Calculated properties

rhombohedral Ru2CoAl4 (R-3m, no. 166) (-1% uniaxial strain along [11-20]) was studied in PET-OMat-S (machine-learned potential), where its cell volume per atom equals 14.4 Å³ per atom.
Within r2SCAN+D3(BJ)-ATM, orthorhombic Rb3ClIBr (Imm2, no. 44) is found to have a cell volume per atom of 41.8 Å³ per atom.
Within r²SCAN, rhombohedral ordered ScTe0.5Se0.5 (R-3m, no. 166) is found to have a cell volume per atom of 22.9 Å³ per atom.
BaTa2O6 (C2/m) was studied in PBEsol, where its cell volume per atom equals 15.5 Å³ per atom.